DFT results

H2O2* → OOH* + H* on Rh(111) precovered with 11.9 O/nm², lateral cell area: 1.01 nm² | r²SCAN+rVV10//rev-vdW-DF2 (remark: the same calculation in rev-vdW-DF2 missed its lab check on clean surfaces' barriers; the slab's lower magnetic state isn't used) | energy barrier for the surface reaction from the adsorbed initial state 1.19 eV | transition-state energy relative to the gas-phase reactant 0.28 eV
aqueous oxidation of the Si-Si bond of SiF3-SiH2PH2 (a cluster model of phosphorus-doped silicon) by HO2⁻, stepwise oxidation mechanism, 3 additional explicit waters, etchant concentration 1 mol/L | PBE0-D3(BJ)/SMD//B3LYP-D4 (remark: this method missed its lab check) | Gibbs free energy of activation ΔG‡ at 25 °C for the greatest climb from the reactants or any previously reached minimum 22.2 kJ mol⁻¹ | lg(k/s⁻¹) per bond from Eyring theory at 25 °C and c(etchant) = 1 mol/L 8.9
BaTiO3-based perovskite alloy with 6 Sr on the Ba sublattice and 6 Hf on the Ti sublattice per 8 formula units, Cc (No. 9), one stress-free SQS cell, pseudocubic setting with a ≤ b ≤ c | r²SCAN+rVV10 (remark: not checked against measurements) | lattice constant a 4.056 Å | unit cell parameter b 4.056 Å | unit cell parameter c 4.066 Å | cell volume divided by the number of formula units 66.89 Å3 | largest cell-angle deviation Δθ_max from 90° 0.1 degrees
single-atom Ir on H-saturated diamond(111) (one H per top-layer C) | transition-state theory on rev-vdW-DF2 (remark: the same calculation in r2SCAN+rVV10 missed its lab check on barriers; it has partly or wholly broken a bond of the surface; the prefactor is assumed, and may be tenfold off) | per-path rate constant for hopping in the lowest-barrier direction at 25 °C 4.6e-07 s⁻¹ | per-path rate constant for hopping in the lowest-barrier direction at 100 °C 0.0040 s⁻¹ | per-path rate constant for hopping in the lowest-barrier direction at 250 °C 140 s⁻¹ | per-path rate constant for hopping in the lowest-barrier direction at 400 °C 47000 s⁻¹